Simulation summary

ZnPb2S2Se in C2 | PET-OMAD-S (machine-learned potential) | formation energy -0.53 eV/atom
ScAg2BiS4 in P2/m | PET-MAD-S 1.6+D3(BJ) (machine-learned potential) | formation energy -0.93 eV/atom